Calculated properties

Formula	Space group	experimental value	Theory	Result
Ta2V3Cu	P63/mmc	-	r²SCAN	shortest V–V distance 2.36 Å; nearest-neighbour bond length d(V–Cu) 2.55 Å; nearest-neighbour bond length d(Ta–Cu) 2.88 Å
LaAg3In2	C2/m	-	r²SCAN	plasma frequency 3.31 eV; root-mean-square Fermi velocity 5.23 ×10⁵ m/s; λ × ρ0 25.4 ×10⁻¹⁶ Ω m²; plasma frequency along the direction where it is lowest 2.68 eV; largest intraband plasma frequency 3.93 eV; figure of merit ρλ along the optimal transport axis 19.2 ×10⁻¹⁶ Ω m²
rhombohedral BaSrNiGa	R3m	-	r2SCAN+rVV10	bulk modulus K 19 GPa
orthorhombic BaB2O4 (barium borate)	Pbcn	BaB2O4 (β, R3c): band gap = 6.2 eV (single crystal, 298 K, direct)	r²SCAN	r2SCAN-calculated gap in the absence of spin-orbit effects 5.26 eV
orthorhombic MgPd5Au6	Cmmm	-	r²SCAN	formation energy from the elements -0.26 eV per atom
PaOBr	R-3m	-	r2SCAN+rVV10	mean atoms-in-molecules (AIM) charge on Pa 2.07 e; mean atoms-in-molecules (AIM) charge on O -1.41 e; mean atoms-in-molecules (AIM) charge on Br -0.67 e
rhombohedral Y4MgRuCu2	R-3m	-	r²SCAN	mean atoms-in-molecules (AIM) charge on Y 1.40 e; mean atoms-in-molecules (AIM) charge on Mg 0.26 e; mean atoms-in-molecules (AIM) charge on Ru -2.34 e; mean atoms-in-molecules (AIM) charge on Cu -1.76 e
orthorhombic Rb2LiSbS4	Fddd	-	r2SCAN+rVV10	sulfur 3p band centre (filled states only, valence band top at zero) -1.48 eV